Computed values

glassy 34.2La2O3–55SiO2–10.7MgO (mol%) by r²SCAN (remark: a learned potential made the glass) -> formation energy -3.375 eV/atom
glassy 76.5SiO2–18.5La2O3–4.9Ta2O5 (mol%) by r²SCAN (remark: a learned potential made the glass) -> formation energy -3.173 eV/atom
amorphous As28Si16Se56 by r2SCAN+D3 (remark: a learned potential made the glass) -> formation energy -0.194 eV/atom
amorphous Si72Al17Y11 oxide by r²SCAN (remark: a learned potential made the glass) -> formation energy -3.028 eV/atom
glassy Ge39Se30.5Te30.5 by r2SCAN+D3 (remark: a learned potential made the glass) -> formation energy -0.061 eV/atom
glassy Si16Ge8S49.4Se26.6 by r2SCAN+D3 (remark: a learned potential made the glass) -> formation energy -0.325 eV/atom
glassy Si0.48Y0.44Ta0.08O1.108N0.475 by r²SCAN (remark: a learned potential made the glass) -> formation energy -2.717 eV/atom
glassy 64.4SiO2–13Al2O3–22.6MgO (mol%) by r²SCAN (remark: a learned potential made the glass) -> formation energy -2.955 eV/atom
glassy 48.3SiO2–36.8MgO–14.9Ta2O5 (mol%) by r²SCAN (remark: a learned potential made the glass) -> formation energy -2.928 eV/atom
glassy Ge34Si19Se37.6Te9.4 by r2SCAN+D3 (remark: a learned potential made the glass) -> formation energy -0.108 eV/atom
glassy 58SiO2–42SrO (mol%) by r²SCAN (remark: a learned potential made the glass) -> formation energy -3.112 eV/atom
amorphous Ge14As10S46.4Te29.6 by r2SCAN+D3 (remark: a learned potential made the glass) -> formation energy -0.080 eV/atom
glassy 42.9La2O3–57.1SiO2 (mol%) by r²SCAN (remark: a learned potential made the glass) -> formation energy -3.429 eV/atom
glassy 29Y2O3–55.5SiO2–15.5MgO (mol%) by r²SCAN (remark: a learned potential made the glass) -> formation energy -3.339 eV/atom
glassy 92.5SiO2–7.5Al2O3 (mol%) by r²SCAN (remark: a learned potential made the glass) -> formation energy -2.923 eV/atom
glassy 52.8Al2O3–37.4SiO2–9.8La2O3 (mol%) by r²SCAN (remark: a learned potential made the glass) -> formation energy -3.163 eV/atom
glassy Ge33Sb5Te62 by r2SCAN+D3 (remark: a learned potential made the glass) -> formation energy 0.035 eV/atom
glassy Sb21Ga6Te73 by r2SCAN+D3 (remark: a learned potential made the glass) -> formation energy -0.024 eV/atom
glassy 49SiO2–26SrO–25MgO (mol%) by r²SCAN (remark: a learned potential made the glass) -> formation energy -3.050 eV/atom
amorphous Si57Al38Ti5 oxide by r²SCAN (remark: a learned potential made the glass) -> formation energy -2.977 eV/atom
amorphous La58Si37Ti5 oxynitride with 17% N by r²SCAN (remark: a learned potential made the glass) -> formation energy -3.075 eV/atom
glassy 50.7SiO2–20.9Y2O3–20.1Ta2O5–8.2Al2O3 (mol%) by r²SCAN (remark: a learned potential made the glass) -> formation energy -3.192 eV/atom
glassy 48.4Al2O3–33.3SiO2–10.3Y2O3–7.9TiO2 (mol%) by r²SCAN (remark: a learned potential made the glass) -> formation energy -3.172 eV/atom
glassy 36.1Al2O3–40.8SrO–23.1SiO2 (mol%) by r²SCAN (remark: a learned potential made the glass) -> formation energy -3.178 eV/atom
glassy As22Se40.6Te37.4 by r2SCAN+D3 (remark: a learned potential made the glass) -> formation energy 0.047 eV/atom
glassy 51SrO–44.8SiO2–4.2La2O3 (mol%) by r²SCAN (remark: a learned potential made the glass) -> formation energy -3.210 eV/atom
glassy 97.4SiO2–2.6Sc2O3 (mol%) by r²SCAN (remark: a learned potential made the glass) -> formation energy -2.955 eV/atom
glassy 92SiO2–8MgO (mol%) by r²SCAN (remark: a learned potential made the glass) -> formation energy -2.905 eV/atom
amorphous Si58Y30Sc12 oxynitride with 5% N by r²SCAN (remark: a learned potential made the glass) -> formation energy -3.168 eV/atom
amorphous Si48La27Ta20Al5 oxide by r²SCAN (remark: a learned potential made the glass) -> formation energy -3.170 eV/atom
amorphous Ge28As21S51 by r2SCAN+D3 (remark: a learned potential made the glass) -> formation energy -0.162 eV/atom
glassy Si0.48Y0.31La0.13Ti0.08O1.043N0.491 by r²SCAN (remark: a learned potential made the glass) -> formation energy -2.692 eV/atom